Computed values

Calculations on thermal ALD of PtSi on Si-terminated PtSi(011) (axes b < a < c) from Pt(CH3)2(cod), then SiCl4, then H2 (doses: 10 Pa for 2 s then 100 Pa for 10 s then 100 Pa for 10 s, with 5 s purges, cod: 1,5-cyclooctadiene) with a mean-field microkinetic model on rev-vdW-DF2 (worse than guessing on published processes) (remark: this model missed its lab check; growth from the precursor alone may be false; the model has no sink for the precursor's carbon, so any that stays limits growth; some by-products' volatility is assumed; no growth of PtSi, with solid SiC favoured; that may be false, as this functional puts deposition too far uphill) yield a net GPC (Pt, 400 °C) of 0.00 atoms/nm² and a net GPC (Si, 400 °C) of 0.00 atoms/nm².